Computed values

LiAu₃ (Pm3̄m, cubic) (keeping the NiAu₃ lattice) was studied in DFT (PBEsol), where its mean nearest-neighbour distance equals 2.792 Å and its average nearest-neighbor distance at the 12-coordinate Li site equals 2.792 Å.